Computed values

When NbW (P4/nmm, No. 129) is calculated with PBEsol (remark: doubtful), the ΔE relative to the Fd$\bar{3}$m configuration is 21.52 meV/atom.